DFT results

With r²SCAN, we obtain for an O atom (bonded to 2 In and 1 Ga; to 1 In, 1 Ga and 1 Zn without the defect; 3.81 Å from the defect) at an O vacancy holding two H (charge +2; as one H on metal and a hydroxyl; the missing O was bonded to 2 In and 2 Zn; nearest metals Zn at 1.9 Å, Zn at 2.0 Å, In at 2.3 Å, In at 2.7 Å and Ga at 3.5 Å) in low-density amorphous InGaZnO$_{4}$ (5.24 g/cm³) (remark: not checked against measurements; a learned potential made the glass; without the cell's charged background, about 0.2 eV higher per unit of positive charge; with the core hole its sign may differ) a ΔE$_{B}$(O 1s, initial state) with respect to the pristine-film O average of 0.12 eV and an initial-state O 1s core-level shift (CLS) from the same atom's binding energy in the pristine structure of 0.12 eV. Calculations on an O atom (bonded to 3 In and 1 Zn; 3.32 Å from the defect) at an O vacancy (charge 0; the missing O was bonded to 1 In and 3 Zn; nearest metals In at 1.5 Å, Zn at 1.7 Å, Zn at 2.4 Å, Zn at 2.4 Å and In at 3.4 Å) in a-InZnO (In:Zn = 1:1) with r²SCAN (remark: not checked against measurements; a learned potential made the glass; with the core hole its sign may differ) yield a ΔE$_{B}$(O 1s, initial state) with respect to the pristine-film O average of 0.39 eV and an initial-state O 1s core-level shift (CLS) from the same atom's binding energy in the pristine structure of 0.07 eV.